DFT results

* Pd2Si in P-62m, dissolved Ti, rich limits set by the pure elements or spontaneous vacancies, ignoring other compounds: optB86b-vdW on r²SCAN geometries (remark: the same calculation in r2SCAN missed its lab check) equilibrium activation energy of diffusion by Pd vacancies, from its most stable site (Pd-rich) 4.62 eV, equilibrium activation energy of diffusion by Pd vacancies, from its most stable site (Si-rich) 1.99 eV